DFT results

compound  space group  case  theory  remark  result
β-silicon nitride  P63/m, #176  B_Si-H_i pair, charge -1, spin 1/2, about C1 symmetry, nucleus: B with 4 N at 1.60 to 1.62 Å, part of the defect, 2.94 Å from the atom with the most spin  r2SCAN on HSE06 geometries  this charge is never the stable one  ¹¹B quadrupolar coupling constant CQ -0.30 MHz; net spin within the atom's Voronoi cell 0.000 electrons
h-BN  P63/mmc  interstitial H, at the measured lattice, charge 0, spin 1/2, about C3v symmetry, nucleus: B with 1 H at 1.37 Å and 3 N at 1.48 Å, 1.37 Å from the atom with the most spin  HSE  this charge is never the stable one  ¹¹B quadrupolar coupling constant CQ 1.94 MHz; quadrupolar asymmetry parameter ηQ 0.00; net spin within the atom's Voronoi cell 0.023 electrons; s-orbital spin population in the atom's PAW sphere -0.003 electrons; atomic p spin population ρp (PAW sphere) 0.035 electrons
3C-silicon carbide  F-43m, #216  B_C, 3C polytype, charge 0, spin 1/2, about C1 symmetry, nucleus: B with 4 Si at 1.92 to 2.02 Å, part of the defect and with the most spin  HSE  -  ¹¹B quadrupolar coupling constant CQ 2.27 MHz; quadrupolar asymmetry parameter ηQ 0.04; net spin within the atom's Voronoi cell 0.332 electrons; s-orbital spin population in the atom's PAW sphere 0.009 electrons; atomic p spin population ρp (PAW sphere) 0.189 electrons
alpha-quartz silica  -  B_Si-V_O pair, charge 0, spin 1/2, about C1 symmetry, nucleus: B with 3 O at 1.36 to 1.37 Å, part of the defect, 3.6 Å from the atom with the most spin  HSE  -  ¹¹B quadrupolar coupling constant CQ 3.31 MHz; quadrupolar asymmetry parameter ηQ 0.08; net spin within the atom's Voronoi cell 0.022 electrons; atomic p spin population ρp (PAW sphere) -0.001 electrons